Simulation summary

Q: What does r²SCAN+rVV10 give for ZnEt2 adsorbed on bare α-Al2O3(0001) (associative (non-dissociative) adsorption at 0.73 nm⁻²) (remark: not checked against measurements; at best metastable, as a reacted form is lower in r2SCAN+rVV10)?
A: The electronic adsorption energy ΔE_ads, exothermic negative is -2.20 eV.

Q: What does scalar-relativistic ωB97M-V give for a pair of neutral Cl and As atoms in vacuum (lowest electronic state found, relative to the separated-atom limit) (remark: not checked against measurements)?
A: The two-body interaction energy at 0.5 Å separation is 1107.0 eV, the two-body interaction energy at 0.6 Å separation is 605.2 eV, the two-body interaction energy at 0.7 Å separation is 354.7 eV, the two-body interaction energy at 0.8 Å separation is 222.8 eV, the two-body interaction energy at 0.9 Å separation is 146.0 eV and the two-body interaction energy at 1 Å separation is 96.76 eV.

Task: estimate the DFT-LDA result for anatase TiO2 ((001) film at -1% biaxial strain, space group I41/amd, the ideal anatase cell's axes a ≤ b) (remark: not checked against measurements).
Answer: lattice parameter a 3.705 Å, cell length b 3.705 Å, unit-cell dimension c 9.616 Å and volume per f.u. 33.00 Å³

Q: What does B2GP-PLYP-D3(BJ)//ωB97X-D3(BJ) give for the gas-phase ion-pair formation e⁻ + TaMeCl3 → TaCl3⁺ + CH3⁻ + e⁻ (remark: not checked against measurements)?
A: The thermochemical threshold Eth(0 K) is 10.39 eV.

Q: What does RPBE give for a supported Ru_5 cluster on bare TaC(100) (no chemical reaction with the support) (remark: the same calculation in r2SCAN+rVV10 missed its lab check)?
A: The energy of the heaped or upright form less the flat-lying form is -0.30 eV.

Task: estimate the DFT-LDA result for Sc-substituted wurtzite GaN (50% cation-site substitution) ((0001) monodomain film, in-plane biaxial strain -3%, a single quasi-random Ga24Sc24N48 configuration) (remark: not checked against measurements).
Answer: piezoelectric stress coefficient e33 1.54 C/m2, piezoelectric stress coefficient e31 -0.67 C/m2, piezoelectric stress coefficient e15 -0.37 C/m2 and piezoelectric modulus e31,f of a laterally clamped film -1.66 C/m2

Q: What does r²SCAN+rVV10 + spin-orbit coupling give for S replacing one Ge atom in isolated 1L puckered GeS (remark: an unsure charge correction; such values missed their lab check)?
A: The (+2/+1) defect level above the top of the valence band is -0.37 eV, the (+2/+1) defect level below the bottom of the conduction band is 2.33 eV and the vacuum-aligned ε(+2/+1) is -5.71 eV.

Task: estimate the B3LYP-D4/C-PCM result for the second transition state in the aqueous cleavage of the Si-N bond of Si(NH2)2(OH)-NHSiH3 (a cluster model of silicon nitride) by F⁻ (3 further explicit waters, etchant at 1 mol/L, associative path; at this point: H transfer).
Answer: Si–N distance to the leaving group 1.940 Å and absolute value of the imaginary frequency 692 1/cm

Q: What does r²SCAN + transition-state theory give for O vacancy in amorphous In–Ga–Zn–O with a cation ratio In:Ga:Zn of 3:2:1 (N = 174 atoms, sample 7) (remark: a learned potential made the glass; not checked against measurements)?
A: The log10(D [cm²/s]) (q = +2, T = 100 °C) is -15.9, the log10(D [cm²/s]) (q = +2, T = 200 °C) is -12.9, the log10(D [cm²/s]) (q = +2, T = 300 °C) is -10.9 and the log10(D [cm²/s]) (q = +2, T = 400 °C) is -9.6.

Q: What does r²SCAN+rVV10 on rescaled r²SCAN geometries give for a P interstitial in Al1 Ir1 in Pm-3m (most favorable position, P surrounded by 2 Al and 4 Ir atoms, with respect to P in gaseous P2) (remark: not checked against measurements; the real crystal is probably full of vacancies, unlike this ideal one; the small cell strains the interstitial, raising its energy)?
A: The solution energy without ZPE correction is 5.91 eV and the ΔE_sol (with r2SCAN ZPE correction) is 5.97 eV.

Q: What does r²SCAN give for Y on the Ta site in Ta3N5 (tantalum(V) nitride) in Cmcm (Wyckoff position 4c, coordinated by 6 N at an average distance of 2.08 Å) (remark: this charge state isn't settled)?
A: The shortest Y–N separation, defect charge +4 is 2.23 Å, the Y dopant offset from the lattice site at q = +4 is 2.39 Å, the shortest Y–N separation, defect charge +3 is 2.19 Å, the Y dopant offset from the lattice site at q = +3 is 0.17 Å, the shortest Y–N separation, defect charge +2 is 2.27 Å and the Y dopant offset from the lattice site at q = +2 is 0.27 Å.

Q: What does RPBE give for fcc Rh Σ9 (221)[1-10] symmetrical tilt grain boundary with H impurity (areal solute density 1/0.87 nm⁻²) (remark: the same calculation in r2SCAN missed its lab check)?
A: The segregation energy at the most stable site, relative to an interstitial site in bulk Rh (negative = favorable segregation) is -0.27 eV.

Q: What does ωB97X-D3(BJ) give for gaseous ZnEt(OSiMe3)⁺ (doublet, cation of: ethyl(trimethylsiloxo)zinc)?
A: The Zn(center)–C(ligand) distance is 1.928 Å, the Zn–O distance is 1.825 Å and the angle subtended at Zn by C and O is 179 degrees.

Task: estimate the detailed balance with unit sticking on r²SCAN+rVV10//rev-vdW-DF2 result for MoCp(CO)2(NO) adsorbed on Mo(321) (remark: the same calculation in rev-vdW-DF2 missed its lab check on binding energies).
Answer: common logarithm of the desorption rate coefficient k_des in s⁻¹ at 200 °C -54.8, common logarithm of the desorption rate coefficient k_des in s⁻¹ at 300 °C -41.6 and common logarithm of the desorption rate coefficient k_des in s⁻¹ at 400 °C -32.3

Task: estimate the r²SCAN+rVV10//rev-vdW-DF2 result for the bond-breaking step that turns adsorbed CH3CH into adsorbed CH2CH plus hydrogen adatom on Al/Co-terminated CoAl(110) (remark: not checked against measurements; the slab's lower magnetic state isn't used).
Answer: energy change of the surface reaction, each species adsorbed on its own -0.50 eV

Q: What does PBEsol on HSE06 geometries give for Sb on Si's site next to a vacancy of Si in diamond cubic Si in Fd-3m (charge -2, spin 1/2, about D3d symmetry, nucleus: Si with 4 Si at 2.34 to 2.37 Å, 2.34 Å from the atom with the most spin, mean of 12 alike) (remark: probably depends on the cell's size; sensitive to the k-mesh)?
A: The integrated spin magnetization in the atom's Voronoi volume is 0.005 electrons.

Task: estimate the r²SCAN result for a Ga atom (neighbours O at 1.81, 1.83 and 1.91 Å; H at 1.64 Å; nearest metal In at 3.14 Å; 1.64 Å from the defect) at an O vacancy holding two H (charge +2; as one H on metal and a hydroxyl; the missing O was bonded to 2 In and 1 Ga; nearest metals Ga at 1.7 Å, In at 2.0 Å, In at 2.4 Å, Ga at 3.3 Å and Zn at 3.8 Å) in a-InGaZnO4 (low density, 4.75 g/cc) (remark: not checked against measurements; a learned potential made the glass; without the cell's charged background, about 0.2 eV higher per unit of positive charge; with the core hole its sign may differ).
Answer: initial-state Ga 1s core-level shift (CLS) from the mean Ga binding energy in the defect-free film 0.70 eV and initial-state contribution to the Ga 1s binding energy shift, referenced to the same atom with no defect present 0.88 eV

Q: What does r²SCAN+rVV10 give for the reaction AlH* + 2 F* → AlHF2(g) at the added Al atom (originally bonded to 5 F) on alpha-AlF3 (01-12) slab with one surplus AlF3 formula unit on the surface (periodic surface cell, 1.92 nm² in area) (remark: not checked against measurements)?
A: The desorption energy of the etching product is 3.38 eV.

Task: estimate the r²SCAN-D4//ωB97X-D3(BJ) result for gaseous ZnFI (name: fluoroiodozinc) (remark: this method's mean absolute error is over its lab check's limit).
Answer: vertical ionization energy 10.18 eV

Q: What does r²SCAN-D4//ωB97X-D3(BJ) give for the gas-phase ion-pair formation e⁻ + CoCl2(SMe2) → CoCl2⁻ + Me2S⁺ + e⁻ (remark: not checked against measurements)?
A: The thermochemical threshold Eth(0 K) is 6.94 eV.

Q: What does r²SCAN+rVV10 give for anatase TiO2 with 1 Dy for Ti and 1 Ta for Ti in 8 formula units (lowest arrangement found, stress-free, space group P1) (remark: not checked against measurements)?
A: The shortest crystallographic axis length is 3.784 Å, the second-largest lattice parameter is 3.844 Å, the max(a, b, c) is 10.100 Å, the volume per f.u. is 36.73 Å³ and the maximum atomic displacement from ideal positions is 0.55 Å.

Task: estimate the r²SCAN+rVV10 result for the reaction RuCp2 → C10H9Ru* + H* (by C-H scission; RuCp2 = bis(cyclopentadienyl)ruthenium) on Cu2O(100) surface bearing 5.6 bridging OH groups per nm², representing the native oxide of copper (1.43 nm² of surface per supercell) (remark: not checked against measurements).
Answer: reaction energy with the products still adsorbed and the surface annealed, referenced to the separated reactants -0.98 eV

Task: estimate the transition-state theory on optB88-vdW//r²SCAN+rVV10 result for tetrakis(dimethylamido)hafnium adsorbed on a full inhibitor layer of pyrrole (bound by pyrrole → C4H4N* + ½ H2; 4.7 per nm²) on pristine W(110) (1.48 nm² of surface per supercell) (remark: not checked against measurements; with estimated vibrations).
Answer: activation energy for molecular desorption from the Arrhenius equation at 250 °C 1.16 eV, 150 °C rate constant for desorption as the intact molecule, as log10(k/s⁻¹) 5.2, 250 °C rate constant for desorption as the intact molecule, as log10(k/s⁻¹) 7.9 and 350 °C rate constant for desorption as the intact molecule, as log10(k/s⁻¹) 9.7

Q: What does DLPNO-CCSD(T)/CBS//B3LYP-D4 plus ωB97M-V/SMD solvation give for the cleavage of the Si–O bond of Si(OH)2F-OH by F⁻ in water (3 additional explicit water molecules, 1 M etchant, associative mechanism) (remark: this method missed its lab check)?
A: The G_rel of the reactant complex (RC) at 25 °C, with the infinitely separated reactants set to zero is 10.1 kJ/mol, the activation free energy from the separated reactants to the first transition state (Si–F bond formation) at 25 °C is 22.9 kJ/mol, the ΔG(INT) vs. separated reactants (adduct, 25 °C) is -1.6 kJ/mol, the Gibbs energy of the Si–O cleavage/H-transfer transition state TS2 at 25 °C relative to the reactants at infinite separation is 77.7 kJ/mol and the Gibbs free energy of the product complex relative to the separated reactants at 25 °C is -0.7 kJ/mol.